Computed values

| formula | space group | system | method | density of states within about 0.4 eV of the Fermi level [states/eV per atom] |
|---|---|---|---|---|
| Mg3Pt12Ag | P4/mmm | neutral point defect Vac_Pt (site 1 of 5), 32-atom cell | HISS | 0.570 |